Calculations on the Zr3RhGa5 (10-10) surface (P-62m) (17.2 Å thin film) with r2SCAN yield a surface energy σ of 1.53 J/m2.

Calculations on the V2Mo3Cr4 (10-10) surface (P-3m1) (3.6 Å thin film) with LDA (remark: doubtful: it includes the strain energy of another functional's geometry) yield a surface energy σ of 3.47 J/m2.